1. C-type Y2O3, H–Ca defect pair (H_i–Ca_Y), charge 0, C1 symmetry, local vibrational mode: the 3rd highest of 3, a bend or wag of H across its bond to O: HSE06 at r²SCAN's lattice harmonic wavenumber 780 cm-1
2. BCl3 on the bare nickel (100) surface, molecular adsorbate, areal density 1.04 nm⁻²: r²SCAN+rVV10 (remark: this method missed its lab check; at best metastable, as a reacted form is lower in r2SCAN+rVV10) adsorption energy (negative if bound) -1.97 eV
3. layer of F atoms adsorbed on the (100) surface of NiAl terminated by Al, 4.5 F/nm²: r²SCAN+rVV10 on rescaled rev-vdW-DF2 geometries (remark: the same calculation in rev-vdW-DF2 missed its lab check on pure metals; the clean slab may be magnetic; metastable, as a structure with another adatom moved lies lower) mean adsorption energy per F atom (F taken from gaseous HF minus ½ H2, negative if exothermic) -2.24 eV
4. amorphous SiO2 surface with F at an areal density of 4.1 atoms/nm², surface Si atom (bonded to 4 O, and to C of the adsorbate; 2.9 Å below the adsorbate-free surface's top heavy atom) beside intact adsorbed 1,3-dimethylimidazol-2-ylidene, 0.69 nm⁻² coverage: PBEsol ΔSCF on r²SCAN+rVV10 geometries (remark: its lab check passed, but had no case like this; one small patch, and a learned potential made the glass; the surface is metastable, as it has a lower form) core-level Si 2p3/2 binding energy (from the vacuum level of the adsorbate-free surface, calibrated to one measured line) 108.67 eV, core-level Si 2p3/2 binding-energy shift (relative to the substrate's own line) -0.58 eV
5. reaction Ru(cymene)(tmm)* → Ru(cyclo[C(C(CH3)2)CHCHC(CH3)CHCH])(tmm)* + H* on Ru(0001) precovered with 3.8 NH per nm², 1.59 nm² cell, cymene: p-cymene, tmm: trimethylenemethane: harmonic transition-state theory on RPBE//rev-vdW-DF2 (remark: may be too fast, as any rise to the separated fragments isn't counted; the reactant is unbound in this method, so this means little) log10 of the forward rate constant in s⁻¹ (200 °C) 8.8, log10 of the forward rate constant in s⁻¹ (300 °C) 9.5, log10 of the forward rate constant in s⁻¹ (400 °C) 10.1
6. hydrogen-passivated Si(100)-2×1 surface with a single H on every dimer atom, N atom (in NO; bonded to O, and to 2 Si of the surface) of reacted NO (inserted into a surface Si-Si bond), 0.85 nm⁻² coverage: r²SCAN on r²SCAN+rVV10 geometries (remark: other products may be lower; less sure, as electrons probably drifted into a level that the hole pulls down) Bader charge of N (with the core hole, counting its charge) -1.01 e, local spin moment of N (with the core hole) 0.10 μB, adsorbate's gain of Bader electrons with the core hole (which overstates the charge transfer) 0.67
7. clean monoclinic WO3(001), reaction MeOH → OMe* + H* (dissociative adsorption), 1.08 nm² surface cell: r²SCAN+rVV10 (remark: the saddle may be that of another motion) H-O distance at the transition state (a bond that the reaction forms) 0.96 Å, O-W distance at the transition state (a bond that the reaction forms) 1.90 Å, H-O distance at the transition state (a bond that the reaction breaks) 3.60 Å, lower bound on the transition state's imaginary frequency 149 cm-1
8. AlN, Tc replacing Al, charge +1, spin 1/2, about Cs symmetry, nucleus: Al with 4 N at 1.89 to 1.91 Å, 3.22 Å from the atom with the most spin: DD-PBE0 on HSE06 geometries quadrupole coupling eQVzz/h of ²⁷Al -1.60 MHz, net spin on the atom (in its Voronoi cell) 0.005 electrons